Simulation summary

With rev-vdW-DF2, we obtain for the band of the antisymmetric Ru-C stretch of CH bonded to two C and Ru (one mode per cell) at the reacting site after the step O-H* + RuCp2 → O-Ru(C5H5)* + CpH on hydroxylated α-cristobalite SiO₂(101) (single silanols, 4.9 OH/nm²) (A_cell = 1.6 nm²) (remark: such values missed their lab check in r2SCAN+rVV10; the product may have lower forms) a harmonic wavenumber of 466 cm-1.

Calculations on the band of the Si-Cl stretch of Cl bonded to Si (mixed with the motion of the slab's own bonds; one mode per cell) at the reacting site after the step SiHCl3(g) → SiHCl2* + Cl* (at two bonded surface atoms (bare Si and bare Si)) on otherwise hydrogen-covered silicon (110) face (A_cell = 1.3 nm²) with r²SCAN+rVV10 (remark: the product may have lower forms) yield a harmonic wavenumber of 515 cm-1 and a harmonic wavenumber with D in place of H of 526 cm-1.